Simulation summary

formula, symmetry, system, theory, unpaired electron number in the q = +2 state, unpaired electron number in the q = +1 state, unpaired electron number in the q = 0 state
SrSnS₃, "Pnma, no. 62", "S vacancy, site 4c at 0.35 0.25 0.5", r²SCAN with HSE06 band edges, 0.00, 1, 0.00